First-principles data

- monoclinic Cs2PbF2Br4 (C2/m, no. 12), using the Cs2SnF2Br4 cell parameters: HSE06 average nearest-neighbour interatomic distance 2.553 Å, average nearest-neighbor distance at the 2-coordinate Pb site 2.113 Å
- trigonal ScCuP2Se6 (P-31c, no. 163), using the ScAgP2Se6 cell parameters: r2SCAN+D3(BJ) average nearest-neighbour interatomic distance 2.307 Å, average nearest-neighbor distance at the 6-coordinate Cu site 2.728 Å
- orthorhombic Pb3CdSSe3 (Imm2, no. 44), +2% strain along the [100] axis, no transverse cell relaxation: r2SCAN+rVV10 average nearest-neighbour interatomic distance 2.772 Å, smallest first-neighbour distance of sulfur 2.680 Å, longest S bond length in the first coordination shell 2.950 Å
- orthorhombic aluminum monosulfide (Cmcm, no. 63), using the GaS cell parameters: rev-vdW-DF2 average nearest-neighbour interatomic distance 2.328 Å, average nearest-neighbor distance at the 4-coordinate Al site 2.392 Å
- HfO2 (Pmn21), +1.12% shear strain between [100] and [010]: HSE06 average nearest-neighbour interatomic distance 2.073 Å, smallest first-neighbour distance of hafnium 2.062 Å, longest Hf bond length in the first coordination shell 2.299 Å
- Pt2Ni3TiAl6 (Amm2), +2.25% uniaxial strain along [100], other dimensions held: r²SCAN average nearest-neighbour interatomic distance 2.540 Å, smallest first-neighbour distance of platinum 2.603 Å, longest Pt bond length in the first coordination shell 3.319 Å
- orthorhombic InGa3AsBi3 (Amm2, no. 38), using the InGa3AsSb3 cell parameters: r²SCAN average nearest-neighbour interatomic distance 2.568 Å, average nearest-neighbor distance at the 4-coordinate Bi site 2.694 Å
- trigonal scandium indium aluminum nitride ScInAlN3 (P3m1, no. 156), +2.4% strain along the [0001] axis, no transverse cell relaxation: r²SCAN average nearest-neighbour interatomic distance 2.029 Å, smallest first-neighbour distance of indium 2.124 Å, longest In bond length in the first coordination shell 2.240 Å
- Cr6CSe2 (C2/m), on the lattice of Ti6CSe2: PBEsol (remark: doubtful) average nearest-neighbour interatomic distance 2.138 Å, d_avg (Cr site to first-shell neighbours) 2.244 Å
- tetragonal Sc8Fe3RuPd4 intermetallic (I4/mmm, no. 139), +1% strain along the [001] axis, no transverse cell relaxation: r²SCAN average nearest-neighbour interatomic distance 2.749 Å, smallest first-neighbour distance of palladium 2.842 Å, longest Pd bond length in the first coordination shell 3.237 Å
- monoclinic FeNi8Au2 intermetallic (C2/m, no. 12), using the FeNi8Cu2 cell parameters: PBEsol average nearest-neighbour interatomic distance 2.360 Å, average nearest-neighbor distance at the 12-coordinate Au site 2.537 Å
- rhombohedral tungsten disulfide, +3% [1-100]/[11-20] shear strain: HSE06+D3 average nearest-neighbour interatomic distance 2.379 Å, smallest first-neighbour distance of tungsten 2.379 Å, longest W bond length in the first coordination shell 2.403 Å
- triclinic molybdenum vanadium telluride Mo2VTe4 (P-1, no. 2), using the Ti2VTe4 cell parameters: PBEsol average nearest-neighbour interatomic distance 2.692 Å, average nearest-neighbor distance at the 6-coordinate Mo site 2.789 Å
- In2AlGaSe4 (P1), +1.6% biaxial strain in the (010) plane, other dimensions held: PBEsol average nearest-neighbour interatomic distance 2.578 Å, smallest first-neighbour distance of aluminum 2.412 Å, longest Al bond length in the first coordination shell 2.441 Å
- K2AgAuSe2 (C2/m), on the lattice of K2AgAuS2: r²SCAN average nearest-neighbour interatomic distance 2.710 Å, average nearest-neighbor distance at the 2-coordinate Se site 2.455 Å
- orthorhombic Nb5In3 intermetallic (Cmmm, no. 65), using the Hf5In3 cell parameters: PBEsol average nearest-neighbour interatomic distance 3.040 Å, average nearest-neighbor distance at the 12-coordinate Nb site 3.092 Å